Calculations on cubic HfAg₃NaTe₄ (space group P-43m) (+2.4% uniaxial strain along [001]) with DFT (PBEsol) yield a harmonic average of the effective mass of holes over crystal directions of 0.467 m_e, a strain energy of 1.537 meV/atom and a uniaxial stress (tension positive) of 0.697 GPa. Calculations on triclinic C₃₄H₄₄ (space group P-1) (at 3 GPa) with HISS (remark: doubtful) yield a harmonic average of the effective mass of holes over crystal directions of 3.932 m_e. With DFT-LDA, we obtain for cubic MnY₂S₄ (space group Fd-3m) (+3% uniaxial strain along [001]) a harmonic average of the effective mass of holes over crystal directions of 0.345 m_e, a maximum spin magnetic moment on a single atom of 4.026 μB, a magnetocrystalline anisotropy per atom (positive favours an easy axis over an easy plane) of -0.001 meV/atom, a MCA energy density (+ easy axis, − easy plane) of -0.005 MJ/m³, an element-resolved orbital moment for the most magnetic element of 0.006 μB and a strain energy of 3.707 meV/atom. With HLE16, we obtain for tetragonal ordered Ga₀.₈Al₀.₂P (space group I-4m2) a harmonic average of the effective mass of holes over crystal directions of 0.303 m_e. Calculations on Mg2CdCl6 (space group C2/m) with TASK yield a harmonic average of the effective mass of holes over crystal directions of 2.614 m_e. Calculations on tetragonal TiZrHf₂O₈ (space group P-42m) with DFT-LDA (remark: doubtful) yield a harmonic average of the effective mass of holes over crystal directions of 2.198 m_e. Calculations on monoclinic PbMg₃SrN₄ (space group Cm) (-3% uniaxial strain along [001]) with DFT (PBEsol) yield a harmonic average of the effective mass of holes over crystal directions of 2.110 m_e, a strain energy of 5.767 meV/atom and a uniaxial stress (tension positive) of -4.150 GPa. With r2SCAN meta-GGA, we obtain for Sn3Si3N8 (space group C2) (remark: doubtful) a harmonic average of the effective mass of holes over crystal directions of 1.531 m_e.